Simulation summary

- amorphous InGaZnO₄ generated with a cooling rate of 3 K/ps, Ga atom (neighbours O at 1.80, 1.81, 1.85, 2.14 and 2.23 Å; nearest metal Ga at 3.05 Å; 2.61 Å from the defect) at interstitial H (charge +1; as a hydroxyl; nearest metals Ga at 2.3 Å, Ga at 2.6 Å, In at 2.8 Å, In at 3.1 Å and In at 3.1 Å): HSE06 ΔSCF on r2SCAN geometries (remark: not checked against measurements; a learned potential made the glass; without the cell's charged background, about 0.2 eV higher per unit of positive charge) core-level Ga 2p binding-energy shift (relative to its element's mean in the defect-free film) -0.29 eV